DFT results

Calculations on a (110)-cut slab of ZnLa<sub>8</sub> (about 8 Å thick ({100} on the underlying cubic axes)) with DFT-PBEsol yield a calculated bandgap energy of 0.00 eV.
Calculations on v<sub>Hg</sub><sup>×</sup> in a sheet of HgI<sub>2</sub> (24-atom cell) with DFT-PBEsol (remark: doubtful) yield an EA of 4.69 eV.